Ni3SeO5 (R3) by rVV10 → density of states within about 0.4 eV of the Fermi level 0.623 states/eV per atom, spin polarisation near the Fermi level 0.89 %, highest zone-centre vibration of the computed cell 628.2 cm⁻¹, largest spin moment on one atom 0.460 μB
GaAl5N5P (P3m1) by WC → density of states within about 0.4 eV of the Fermi level 0.086 states/eV per atom
tetragonal PdNi$_{2}$Cr (P4/mmm) by optB88-vdW → density of states within about 0.4 eV of the Fermi level 1.231 states/eV per atom, spin polarisation near the Fermi level 62.97 %, largest spin moment on one atom 2.336 μB
hexagonal InAl$_{2}$P$_{3}$ (P6$_{3}$22), -2.4% (10$\bar{1}$0) biaxial strain by DFT-HSE06 → density of states within about 0.4 eV of the Fermi level 0.210 states/eV per atom, energy relative to the unstrained cell 12.15 meV/atom, mean in-plane stress, positive in tension -4.768 GPa